Relaxed structures from a DFT study of the aqueous cleavage of the Si-O bond of Si(OSiH3)2F-OSiH3 (a cluster model of SiO2) by H2SO4; 3 further explicit waters, its parts already together

They can include metastable forms and fragments. Learned potentials proposed many of the starting structures.

An intermediate (1 F, 17 H, 10 O, 1 S and 4 Si atoms, singlet), relaxed in B3LYP-D4 in a continuum of water:
33
pbc="F F F"
F -0.935 -0.341 -2.004
Si -0.154 -0.519 -0.597
O -0.332 0.654 0.499
Si -0.455 1.293 2
O 0.701 -1.878 -0.333
Si 2.212 -2.521 -0.535
O -1.655 -1.396 0.044
Si -1.745 -2.954 0.703
O 0.336 2.407 -2.068
S 1.557 1.755 -1.656
O 2.669 1.829 -2.569
O 1.322 0.283 -1.333
O 1.948 2.413 -0.304
O -3.53 0.227 -0.086
O 3.594 1.163 1.163
O -2.428 2.47 -1.129
H -0.87 2.708 1.87
H 0.859 1.21 2.682
H -1.464 0.545 2.788
H 3.213 -1.731 0.217
H 2.567 -2.552 -1.972
H 2.154 -3.898 0.003
H -3.16 -3.098 1.105
H -1.388 -3.95 -0.326
H -0.855 -3.043 1.877
H -3.146 1.06 -0.481
H 3.103 0.884 1.955
H -4.231 -0.056 -0.694
H -2.512 -0.763 0.007
H 2.644 1.876 0.251
H 3.925 0.337 0.771
H -1.484 2.404 -1.376
H -2.46 3.18 -0.469
